Simulation summary

compound  space group  case  theory  remark  result
GaN  -  Cd at the Ga position neighboring Zn at the Ga position, net spin 2 μB at charge 0 and 1 μB at charge -1  r²SCAN  depends on the cell's size; such values missed their lab check  emission linewidth at 0 K for electron capture by the 0 charge state 0.28 eV
sinoite (N2OSi2)  -  Cr at the Si position, net spin 1 μB at charge +1 and 2 μB at charge 0  DD-r²SCAN  such values missed their lab check  emission linewidth at 0 K for electron capture by the +1 charge state 0.65 eV
4H-SiC  P63mc  Ge on Si's site next to a vacancy of Si, on the hexagonal site of Si and the hexagonal site of Si, net spin 3 μB at charge -1 and 2 μB at charge -2, in a metastable form at charge -2  HISS  the spin is unsure; the pair isn't bound at some charges; such values missed their lab check  PL band width W(0 K) for hole capture by the -2 state 0.41 eV
rutile TiO2  P42/mnm  Hg on Ti's site, net spin 1 μB at charge -1 and 0 μB at charge -2  HISS  one charge is never the lowest (negative U); depends on the cell's size; such values missed their lab check  emission linewidth at 0 K for electron capture by the -1 charge state 0.59 eV
α-quartz SiO2  P3221  Tc on Si's site, net spin 1 μB at charge +2 and 2 μB at charge +1  HSE  such values missed their lab check  emission linewidth at 0 K for electron capture by the +2 charge state 0.64 eV
monoclinic HfO2  -  Ca at the Hf position neighboring H in an interstitial position, net spin 1 μB at charge -2 and 0 μB at charge -3, in a metastable form at charge -2  HSE  one charge is never the lowest (negative U); the pair isn't bound at some charges; the host also self-traps holes; such values missed their lab check  PL band width W(0 K) for hole capture by the -3 state 0.53 eV
bixbyite In2O3  Ia-3  C on O's site, net spin 1 μB at charge +3 and 0 μB at charge +2  HSE  it has rearranged away from the named sites; a lower state was found; one charge is never the lowest (negative U); the host also self-traps holes; such values missed their lab check  PL band width W(0 K) for hole capture by the +2 state 0.35 eV
2H-S2W  #194  Ti at the W position, net spin 0 μB at charge 0 and 1 μB at charge -1  HSE  such values missed their lab check  emission linewidth at 0 K for electron capture by the 0 charge state 0.03 eV; PL band width W(0 K) for hole capture by the -1 state 0.03 eV